Crystal & Method & Remark & Log10 of the tunnelling current at breakdown [A/cm²] \\
\hline
doped AlGaAs$_{2}$ layer (d = 1 µm, N = 1·10¹⁵ cm⁻³) & VASP (mBJ) & an upper limit & -20 \\
doped AlAs layer (d = 1.05 µm, N = 1·10¹⁵ cm⁻³) & VASP (mBJ) & an upper limit & -20 \\